Zr<sub>3</sub>Au<sub>2</sub> (I4/mmm) by DFT (LDA) -> density of states N(E) averaged over approximately E<sub>F</sub> ± 0.2 eV 1.027 states/eV per atom
ScPtCuSn (F-43m) by hybrid DFT (HSE06) -> density of states N(E) averaged over approximately E<sub>F</sub> ± 0.2 eV 0.226 states/eV per atom, ⟨v<sub>F</sub>⟩ 5.966 10⁵ m/s
SrAg<sub>4</sub> (I4/mmm), (100) plane strained biaxially by +1.6% by vdW-DF3-opt2 -> density of states N(E) averaged over approximately E<sub>F</sub> ± 0.2 eV 0.390 states/eV per atom, ΔE vs. the undeformed cell 0.222 meV per atom, average of the two in-plane principal stresses (tension taken as positive) 0.113 GPa
purple plague (AuAl2) (Fm-3m), -1% uniaxial strain along [110] by DFT (PBEsol) -> density of states N(E) averaged over approximately E<sub>F</sub> ± 0.2 eV 0.304 states/eV per atom, ⟨v<sub>F</sub>⟩ 10.85 10⁵ m/s, ΔE vs. the undeformed cell 0.495 meV per atom, σ (uniaxial, tension positive) -0.919 GPa
CrRh (R-3m) by SCAN (remark: not the ground state; doubtful) -> density of states N(E) averaged over approximately E<sub>F</sub> ± 0.2 eV 1.054 states/eV per atom, ⟨v<sub>F</sub>⟩ 4.350 10⁵ m/s
Ni<sub>3</sub>In (Pm-3m), [110]–[001] shear strain: +3.6% by hybrid DFT (HSE06) -> density of states N(E) averaged over approximately E<sub>F</sub> ± 0.2 eV 0.318 states/eV per atom, spin polarization P close to the Fermi level -4.90 %, largest on-site spin moment 0.578 μB, ΔE vs. the undeformed cell 5.355 meV per atom, shear stress τ 3.578 GPa
TiNbSn<sub>2</sub>As<sub>2</sub> (P4mm), (001) plane strained biaxially by +1.5% by LAK -> density of states N(E) averaged over approximately E<sub>F</sub> ± 0.2 eV 0.318 states/eV per atom
L12 NbCo<sub>3</sub>, uniaxially strained by -1.6% along [001] by N12 -> density of states N(E) averaged over approximately E<sub>F</sub> ± 0.2 eV 1.001 states/eV per atom, ⟨v<sub>F</sub>⟩ 2.590 10⁵ m/s, ΔE vs. the undeformed cell 2.454 meV per atom, σ (uniaxial, tension positive) -4.231 GPa
Ce<sub>2</sub>Ru<sub>2</sub>Al<sub>2</sub>C (C2/m), uniaxial strain ∥ [100]: -1.5%, transverse dimensions constant by DFT (PBEsol) -> density of states N(E) averaged over approximately E<sub>F</sub> ± 0.2 eV 1.723 states/eV per atom, spin polarization P close to the Fermi level 42.96 %, largest on-site spin moment 0.341 μB, ΔE vs. the undeformed cell 1.377 meV per atom, σ (uniaxial, tension positive) -1.834 GPa
bcc Ta, [001]–[110] shear strain: +1.12% by DFT (PBEsol) -> density of states N(E) averaged over approximately E<sub>F</sub> ± 0.2 eV 1.335 states/eV per atom, ⟨v<sub>F</sub>⟩ 6.046 10⁵ m/s, ΔE vs. the undeformed cell 0.603 meV per atom, shear stress τ 0.891 GPa
Sc<sub>3</sub>Cu<sub>2</sub>Li (P4/mmm), fixed Sc<sub>3</sub>Cu<sub>2</sub>Zn cell by hybrid DFT (HSE06) -> density of states N(E) averaged over approximately E<sub>F</sub> ± 0.2 eV 0.573 states/eV per atom, arithmetic mean of the Voigt and Reuss shear moduli 31.48 GPa, modulus of elasticity (Hill average) 81.97 GPa, second-order elastic constant C<sub>11</sub> 113.0 GPa, second-order elastic constant C<sub>12</sub> 61.62 GPa, second-order elastic constant C<sub>13</sub> 51.86 GPa
Y3O (R-3c) by DFT (r2SCAN) -> density of states N(E) averaged over approximately E<sub>F</sub> ± 0.2 eV 0.978 states/eV per atom